At the DD-RSH-CAM level, Br substituting for O in LiNbO3-type MgTiO3 [R3c] (1 in 24) shows a calculated gap between filled and empty levels of 3.709 eV, a net spin moment of the cell of 1 μB and a largest spin moment on one atom of 0.877 μB.

According to DFT-PBEsol, a neutral Y vacancy in AuCu3-type YTl3 [Pm-3m] (32-atom cell, Tl-rich) has a formation energy of 0.98 eV.